Calculated properties

DD-r2SCAN gives Au on Si's site next to interstitial O in diamond cubic Si (Fd-3m) (in its lowest form at each charge) a minimum principal component of the elastic dipole tensor, charge state -1, Fermi level at the valence band maximum (positive for expansion) of -3.1 eV, an intermediate principal value of the elastic dipole tensor (positive = expansive) for charge state -1, Fermi level at the VBM of 9.8 eV and an elastic dipole tensor, max. principal value (q = -1, EF at VBM, > 0 for expansion) of 17.3 eV. DFT (r2SCAN) predicts that N on O's site next to a vacancy of Ga in β-Ga2O3 (C2/m) (on the Ga site with 4 O neighbours at a mean 1.84 Å and the O site with 3 Ga neighbours at a mean 1.91 Å, net spin 1 μB at charge +3 and 0 μB at charge +2, in a metastable form at charge +2) (remark: one charge is never the lowest (negative U); the same atoms are lower as another defect; it has rearranged away from the named sites; from an extrapolated curve; such values missed their lab check) has a reorganisation energy λ for q = +3, starting at the q = +2 equilibrium geometry of 1.85 eV and a dimensionless Huang–Rhys coupling constant S for the defect relaxing in charge state +3 from its charge +2 geometry of 23. ωB97M-V//r2SCAN+rVV10 predicts that Cl₂ on pristine cubic (bixbyite) Y₂O₃(111) (coverage 0.52 per nm², intact) (remark: not checked against measurements; at best metastable, as a reacted form is lower in r2SCAN+rVV10) has an adsorption energy, negative when adsorption is favourable of -0.54 eV. r2SCAN+rVV10//rev-vdW-DF2 predicts that Cu(acac)2 adsorbed on Al/Cu-terminated θ-CuAl2(101) (acac: acetylacetonate) (remark: the same calculation in rev-vdW-DF2 missed its lab check; some starts fell apart, so it may be short-lived) has a surface binding energy of the adsorbate, Eb (negative if bound) of -4.61 eV and an E_form using solid Cu and CH₄, H₂O and H₂ gases as references of 8.47 eV. DFT (r2SCAN) gives molybdenum disilicide (P6₂22) (C40 structure, in tension along [0001], other stresses relaxed) (remark: treated as a metal, though r2SCAN gives it a small gap; past the first instability in r2SCAN) a d(Si–Si) (most elongated Si–Si bond, tensile strain ε = 15%) of 2.827 Å, a d(Si–Si) (most elongated Si–Si bond, tensile strain ε = 17.5%) of 2.875 Å, a d(Si–Si) (most elongated Si–Si bond, tensile strain ε = 20%) of 2.923 Å, a d(Si–Si) (most elongated Si–Si bond, tensile strain ε = 22.5%) of 2.973 Å, a d(Si–Si) (most elongated Si–Si bond, tensile strain ε = 25%) of 3.022 Å and a d(Si–Si) (most elongated Si–Si bond, tensile strain ε = 27.5%) of 3.072 Å. HSE06 on r2SCAN geometries predicts that an O atom (bonded to 1 In, 2 Ga and 1 Zn; 3.64 Å from the defect) at interstitial H (charge +1; as a hydroxyl; nearest metals Ga at 2.5 Å, In at 2.7 Å, In at 2.9 Å, Zn at 3.1 Å and Ga at 3.1 Å) in amorphous In-Ga-Zn-O (In:Ga:Zn = 2:3:1) (remark: such values missed their lab check; a learned potential made the glass; the sign means little, as η is near 1) has a C_Q (e²qQ/h) of ¹⁷O of -1.48 MHz. HSE06 ΔSCF on r2SCAN geometries predicts that Sr on La's site next to interstitial H in rhombohedral LaAlO3 (R-3c) (charge 0, atom: Sr with 1 H at 2.27 Å, 12 O at 2.53 to 2.97 Å and 1 Al at 3.13 Å, part of the defect) (remark: such values missed their lab check, which had only other elements) has a Sr 3d BE shift referenced to the strontium-on-lanthanum defect with charge -1 of 0.13 eV. DFT (r2SCAN) predicts that interstitial hydrogen in amorphous indium silicon oxide (In:Si = 5:1) (charge -1, with H bonded to In at 1.81 Å, In at 1.94 Å, and 2.69 Å from the nearest O) (remark: a learned potential made the glass; this method's wavenumbers just missed their lab check) has an ω_max of H (harmonic) of 1641 1/cm and a Bader charge of H of -0.45 e.